{"compound": "C12H20CuN12Na2O18", "space_group": "P-1", "method": "r2SCAN+rVV10", "formation energy [eV per atom]": -0.9}
{"compound": "Li4MoBr6F", "space_group": "F-43m", "method": "r2SCAN+U+rVV10", "formation energy [eV per atom]": -1.6}
{"compound": "AcCrO4Cl", "space_group": "C2/m", "method": "r²SCAN", "formation energy [eV per atom]": -2.6}
{"compound": "lanthanum nickel titanium sulfide (La2NiTiS5)", "space_group": "Cmc2_1", "method": "r²SCAN", "formation energy [eV per atom]": -1.9}
{"compound": "Sr3Rh4Zn2 intermetallic", "space_group": "C2/m", "method": "r²SCAN", "formation energy [eV per atom]": -0.4}
{"compound": "HfTi2Pd9 intermetallic", "space_group": "P4/mmm", "method": "r²SCAN", "formation energy [eV per atom]": -0.7}
{"compound": "Sr2Pd3Pt intermetallic", "space_group": "R-3m", "method": "r²SCAN", "formation energy [eV per atom]": -0.7}
{"compound": "Sc5Rh6Ga", "space_group": "Immm", "method": "r²SCAN", "formation energy [eV per atom]": -1.0}
{"compound": "Y6GaSn2 intermetallic", "space_group": "P-62m", "method": "r²SCAN", "formation energy [eV per atom]": -0.7}
{"compound": "CsNdCr2O8", "space_group": "P2/c", "method": "r²SCAN", "formation energy [eV per atom]": -2.4}
{"compound": "radium cerium indium sulfide (Ra3CeInS6)", "space_group": "R-3c", "method": "r2SCAN+rVV10", "formation energy [eV per atom]": -2.1}
{"compound": "Ag5AuIn2 intermetallic", "space_group": "Pbam", "method": "r²SCAN", "formation energy [eV per atom]": -0.1}
{"compound": "chromium titanium sulfide (Cr2TiS4)", "space_group": "Cm", "method": "r²SCAN", "formation energy [eV per atom]": -1.2}
{"compound": "La2NiGa3 intermetallic", "space_group": "Cm", "method": "r²SCAN", "formation energy [eV per atom]": -0.6}
{"compound": "NbV2Pd8 intermetallic", "space_group": "C2/m", "method": "r²SCAN", "formation energy [eV per atom]": -0.3}
{"compound": "lithium strontium osmium chloride (Li2SrOsCl8)", "space_group": "P-1", "method": "r2SCAN+rVV10", "formation energy [eV per atom]": -1.6}